{"formula": "ZnSb₂Te", "sg": "R3m, rhombohedral", "xc": "GAM", "remark": "doubtful: it includes the strain energy of another functional's geometry", "heat of formation [eV atom⁻¹]": -0.05}
{"formula": "LaY₂Ga", "sg": "P4/mmm, tetragonal", "xc": "DFT-r2SCAN", "heat of formation [eV atom⁻¹]": -0.34}
{"formula": "Nb3Mo2Ru", "sg": "P4/mmm", "xc": "MS0", "heat of formation [eV atom⁻¹]": -0.22}
{"formula": "LaAuZn2Ga", "sg": "I-4m2", "xc": "SevenNet-l3i5 (machine-learned potential)", "heat of formation [eV atom⁻¹]": -0.54}